Compound & Symmetry & Case & Theory & Remark & Result & experiment \\
\hline
Zr3TiN4 & P4/mmm & under +0.75% of biaxial strain in the (001) plane & r2SCAN+SOC & - & average DOS within approximately ±0.4 eV of the Fermi level 0.384 states/eV per atom & - \\
ZrSnS$_4$ & P2/m, No. 10 & isolated sheet, 3-layer-thick film & B3LYP & - & VBM depth below vacuum 7.37 eV & - \\
GeSc$_2$Se$_2$Te$_2$(100) surface & Imm2, No. 44 & slab thickness = 5.6 Å & DFT (PBEsol) & - & E$_{surf}$ 0.22 J/m2 & - \\
SnSi$_{11}$ & Pmm2, No. 25 & - & AM05 & - & volume 21.3 Å3/atom & - \\
CuPt-ordered Ga$_2$PAs(11$\bar{2}$0) surface & - & slab thickness = 7.8 Å & DFT (PBEsol) & - & VBM depth below vacuum 5.15 eV & - \\
Ta2O5 & Pmmn & (010) surface, 19.7 Å film & DFT (PBE) & - & calculated energy band gap 1.07 eV & bulk Ta2O5 (phase not stated): band gap 3.9 eV \\
CaMg$_2$Sb$_2$(10$\bar{1}$1) surface & P$\bar{3}$m1, No. 164 & slab thickness = 14.2 Å & hybrid DFT (HSE06) & - & CBM depth below vacuum 3.74 eV & - \\
beta-NaAlO$_2$(010) surface & - & slab thickness = 7.1 Å & SCAN & doubtful: it includes the strain energy of another functional's geometry & E$_{surf}$ 1.58 J/m2 & - \\